Computed values

the reaction H2O* → OH* + H* on Ir(211) precovered with 1.6 acac per nm², 1.82 nm² cell, acac: acetylacetonate / optB88-vdW//rev-vdW-DF2 (remark: not checked against measurements; the layer rearranges into a lower form than its reference; the layer has a lower arrangement that the search missed; the search may have missed a lower arrangement of the layer) / reaction energy with each species adsorbed separately: -0.48 eV
reaction Hf(NH2)Cp2Cl2* → HfCp2Cl2* + NH2* on Hf/N-terminated HfN(100) / rev-vdW-DF2 (remark: this method puts whole depositions too far uphill; an adsorbate's ring lies on the surface, and has nearly left its metal) / reaction energy with each species adsorbed separately: 0.77 eV
the reaction Mo(NH3)(CO)6* → Mo(CO)6* + NH3* on Mo/N-terminated β-Mo2N(001) / RPBE//rev-vdW-DF2 (remark: this method puts whole depositions too far uphill; the program warned about an electronic state) / reaction energy with each species adsorbed separately: -1.99 eV
NH2/OH/NH-terminated a-Si2N2O (1.7, 3.4 and 3.4 groups/nm², respectively), etch step (*N)(*O)2SiF + H2O(g) → (*O)2SiF(OH) + *NH (H2O breaking the Si-N back bond), Si with F at 1.59 Å, O at 1.62 and 1.62 Å and N at 1.70 Å in the initial state, 1.70 Å bond ruptured, 1.18 nm² per cell / rev-vdW-DF2//r2SCAN+rVV10 (remark: not checked against measurements; its edge-sharing tetrahedra may be unusually reactive; one patch of a glass that a learned potential made; one site of one small amorphous model; the path runs on past a lower adduct; the surface is metastable, as it has a lower form) / E_rxn (product minus isolated reactants): -0.17 eV
reaction Al(CH3)* → Al* + CH3* on Al/Ni-terminated NiAl(110) precovered with 5.3 Al(CH3) per nm², 0.94 nm² surface supercell / rev-vdW-DF2 (remark: this method puts whole depositions too far uphill) / reaction energy with each species adsorbed separately: 1.33 eV
hydroxylated wurtzite ZnO(0001) with 5.6 bridging OH/nm², reaction O-H* + InCp → O-In* + CpH (first ligand exchange), surface cell area 1.08 nm² / rev-vdW-DF2//r2SCAN+rVV10 (remark: not checked against measurements; the polar slab has an unscreened field) / ΔE_rxn from the separated reactants to the separated products: -0.04 eV / ΔE_rxn from the separated reactants to the adsorbed products, prior to desorption: -0.39 eV / energy of desorption of the gaseous product: 0.36 eV
Ge(100)-(2×1), with one F on each dimer atom, etch step (*Ge)GeF3 + H2O(g) → *GeH + GeF3(OH)(g) (H2O breaking the last Ge-Ge back bond; once the site has reacted with 2 F2), 1.28 nm² cell / HSE06-D3(BJ)//r2SCAN+rVV10 (remark: not checked against measurements; may include the relief of strain in an etched pit; other bonds change too) / ΔE (separated reactants → separated products): 0.43 eV / ΔE (separated reactants → adsorbed products): -0.15 eV / desorption energy E_des of the volatile product: 0.58 eV
AlH(CH3)* → AlH* + CH3* on Al/Ru-terminated RuAl(110) / optB88-vdW//rev-vdW-DF2 (remark: this method puts whole depositions too far uphill) / reaction energy with each species adsorbed separately: 0.77 eV
α-cristobalite SiO2(101) with a surface NH2 density of 4.9 nm⁻², etch step (*O)SiF3 + HF(g) + HF(g) → *OH + HF(g) + SiF4(g) (HF breaking the last Si-O back bond, with a second HF as the proton's relay; once the site has reacted with 2 HF), 1.63 nm² supercell / rev-vdW-DF2//r2SCAN+rVV10 (remark: not checked against measurements; the surface is metastable, as it has a lower form) / ΔE (separated reactants → separated products): 0.09 eV / reaction energy from separated reactants to separated products at the most favorable site found: -0.08 eV / ΔE (separated reactants → adsorbed products): -0.91 eV
bare GaP(110), etch step (*Br)2(*PH)GaBr → the surface without it + GaBr3(g) (GaBr3 leaving; once the site has reacted with 3 HBr), 1.25 nm² cell / r2SCAN+rVV10 (remark: not checked against measurements) / E_rxn to the isolated products: 1.59 eV
the reaction Al(CH3)3Br* → Al(CH3)2Br* + CH3* on Al-terminated D023-ZrAl3(110) / optB88-vdW//rev-vdW-DF2 (remark: this method puts whole depositions too far uphill) / reaction energy with each species adsorbed separately: -0.55 eV
a-Ta2O5 surface, OH coverage 4.7 nm⁻², reaction O-Zr(C5H5)(NMe2)2* + H2O → O-Zr(C5H5)(NMe2)(OH)* + HNMe2 (co-reactant's ligand exchange; following O-H* + ZrCp(NMe2)3 → O-Zr(C5H5)(NMe2)2* + HNMe2; the grafted Zr is bonded to one O of the surface; one surface proton has also moved), surface cell area 1.27 nm² / r2SCAN+rVV10 (remark: not checked against measurements; one patch of a glass that a learned potential made; other bonds change too; the starting surface has a lower form) / ΔE_rxn from the separated reactants to the separated products: -1.66 eV / ΔE_rxn from the separated reactants to the adsorbed products, prior to desorption: -2.36 eV / energy of desorption of the gaseous product: 0.70 eV
elementary step HCOOH* → HCO* + OH* on the Rh(111) surface precovered by acetylacetonate (1.3 per nm²), 1.57 nm² cell, acac: acetylacetonate / RPBE//rev-vdW-DF2 (remark: not checked against measurements) / reaction energy with each species adsorbed separately: 0.16 eV
CH3CH(CH3)NC(CH2)NCH(CH3)CH3* → CH3CH(CH3)NC(CH)NCH(CH3)CH3* + H* on Co/Si-terminated CoSi2(110) / r2SCAN+rVV10//rev-vdW-DF2 (remark: not checked against measurements) / reaction energy with each species adsorbed separately: -0.27 eV
reaction Ni(iPr-amd)* + H* → Ni* + HiPr-amd* on Al-terminated Ni2Al3(10-11), HiPr-amd: N,N'-diisopropylacetamidine, iPr-amd: N,N'-diisopropylacetamidinate / rev-vdW-DF2 (remark: this method puts whole depositions too far uphill) / reaction energy with each species adsorbed separately: 0.46 eV
TiF4* + SiI3* → TiF3* + SiFI3* on Si/Ti-terminated C54-phase TiSi2(131), indexed in the a < b < c setting / rev-vdW-DF2 (remark: this method puts whole depositions too far uphill; an adsorbate has partly split; close to its periodic image, so may depend on the cell's size) / reaction energy with each species adsorbed separately: 0.20 eV
the reaction Ni(CH2CHCH)(Cp)* → Ni(Cp)* + CH2CHCH* on Ni/Si-terminated NiSi(010) (axes b < a < c) / rev-vdW-DF2 (remark: this method puts whole depositions too far uphill; an adsorbate's ring lies on the surface, and has nearly left its metal) / reaction energy with each species adsorbed separately: -0.84 eV
amorphous SiO2 (OH/Si = 1/6, modeled as Si36O75H6), reaction Si-O + HBr → Si-Br + H-O of one molecule with one Si-O bond, representative scissile bond of 1.61 Å, attacked Si center 4-fold coordinated by O, departing O 2-fold by Si with a bond angle of 156° / rev-vdW-DF2 on r2SCAN+rVV10 geometries (remark: the same calculation in r2SCAN+rVV10 missed its lab check on reaction energies; the glass is a bond-switching model) / energy of reaction from the separated gas molecule and glass, negative when energetically favored: 1.01 eV
reaction Pt(CH3)2(cod)* → Pt(CH3)(cod)* + CH3* on Pt(111), cod: 1,5-cyclooctadiene / rev-vdW-DF2 (remark: this method puts whole depositions too far uphill) / reaction energy with each species adsorbed separately: -0.61 eV
CH3CHCH* → CH3CCH* + H* on θ-CuAl2(101) (Al/Cu-terminated) / rev-vdW-DF2 (remark: not checked against measurements) / reaction energy with each species adsorbed separately: 0.21 eV
otherwise clean Si(001)-2×1 with one Ge atom replacing the atom at the nearest equivalent top site not bonded to the site, reaction SiH2Cl* → SiHCl* + H* (decomposition of an adsorbed fragment; the group's H moves to a surface Si atom that is three or more bonds from its site, and its Si atom bonds to a surface Ge atom that is two bonds from its site) at the two atoms of one dimer (Si-SiH2Cl and Si-Cl), surface cell area 2.36 nm² / HSE06-D3(BJ)//r2SCAN+rVV10 (remark: not checked against measurements; a bare dimer is flat rather than buckled in some state; the reference surface relaxed to a lower form) / Δ_rE: -0.23 eV / best-site reaction energy to the product, among the sites sampled: -0.80 eV
sp²-hybridized amorphous BN, reaction B-N + H2S → B-SH + H-N of one molecule with one B-N bond, a single typical 1.42 Å bond between the attacked B (bound to 3 N) and the leaving N (bound to 3 B, angles to the bond 102° and 115°) / r2SCAN+rVV10 (remark: this method missed its lab check on reaction energies; the glass is a bond-switching model; the attacked bond doesn't fully break) / energy of reaction from the separated gas molecule and glass, negative when energetically favored: 0.74 eV
reaction CO* → C* + O* on Si-terminated NbSi2(10-12) precovered with 11.7 O per nm², 1.53 nm² surface supercell / RPBE//rev-vdW-DF2 (remark: not checked against measurements; the surface itself rearranges; the layer rearranges into a higher form than its reference, and a lower one may exist; the layer has a lower arrangement that the search missed; may include a further rebuilding of the surface) / reaction energy with each species adsorbed separately: -0.53 eV
elementary step SiICH3* → CH3* + SiI* over silicon-terminated ZrSi2(021) indexed with c < a < b / rev-vdW-DF2 (remark: not checked against measurements) / reaction energy with each species adsorbed separately: -0.57 eV
reaction Al(dmap)(CH3)2* → Al(CH3)2* + dmap* on Al/Cu-terminated η2-CuAl(001) (axes b < c < a), dmap: 1-dimethylamino-2-propoxide / r2SCAN+rVV10//rev-vdW-DF2 (remark: this method puts whole depositions too far uphill) / reaction energy with each species adsorbed separately: 0.51 eV
TiN(111)-Ti termination, bare, etch step SF6(g) → 6 F (each on 3 Ti) + S (on 3 Ti) (SF6 breaking its S-F bond), surface unit cell of 0.93 nm² / r2SCAN+rVV10 (remark: not checked against measurements; r2SCAN+rVV10's magnetism here may be an artefact) / energy change from the separated reactants to the product: -24.75 eV
(2×1) Si(100) with F on every dimer atom, one each, etch step (*O)(*Si)(*SiF)SiF + F(g) → (*O)(*Si)SiF2 + *SiF• (F• breaking the Si-Si dimer bond; O inserted in one of its back bonds), surface unit cell of 1.18 nm² / rev-vdW-DF2//r2SCAN+rVV10 (remark: not checked against measurements) / energy change from the separated reactants to the product: -4.42 eV
hydroxylated α-Al2O3(0001), with 15.3 bridging OH per nm², reaction O-H* + Ir(acac)3 → O-Ir(acac)2* + Hacac (first ligand exchange), 1.37 nm² cell / ωB97M-V//r2SCAN+rVV10 (remark: not checked against measurements; a structure isn't fully relaxed) / reaction energy at the most stable site found, from separated reactants to separated products: 0.19 eV
the reaction SiBr2CH3* → SiBrCH3* + Br* on Mo(110) / RPBE//rev-vdW-DF2 (remark: not checked against measurements) / reaction energy with each species adsorbed separately: -2.08 eV
amorphous porous organosilicate (SiCOH) with a 2:3 molar ratio of methyl groups to silicon (Si27C18O45H54 structural model), reaction Si-O + CH3OH → Si-OCH3 + H-O of one molecule with one Si-O bond, attack at the Si of one SiO3C1 unit, 1.64 Å bond picked for low saddle-point energy, leaving O shared by 2 Si with a bridging angle of 128° / rev-vdW-DF2 on r2SCAN+rVV10 geometries (remark: the same calculation in r2SCAN+rVV10 missed its lab check on reaction energies; the glass is a bond-switching model) / energy of reaction from the separated gas molecule and glass, negative when energetically favored: -0.33 eV
amorphous Al3O3N, reaction Al-O + HBr → Al-Br + H-O of one molecule with one Al-O bond, at one 1.76 Å bond picked as typical, with the attacked Al bonded to 2 O and 2 N, and the leaving O to 3 Al at angles of 93° and 137° to the bond / PBE0-D3(BJ) on r2SCAN+rVV10 geometries (remark: the same calculation in r2SCAN+rVV10 missed its lab check on reaction energies; a learned potential made the glass; other bonds change too; the search is unsure in glasses with a metal; the attacked bond doesn't fully break) / energy of reaction from the separated gas molecule and glass, negative when energetically favored: 2.50 eV
the reaction Ru(cyclo[CH2CHCHCHCHCH])* → Ru* + cyclo[CH2CHCHCHCHCH]* on Ru/Si-terminated CsCl-type RuSi(110) precovered with 14.4 Si per nm², 0.97 nm² cell / r2SCAN+rVV10//rev-vdW-DF2 (remark: this method puts whole depositions too far uphill) / reaction energy with each species adsorbed separately: 0.04 eV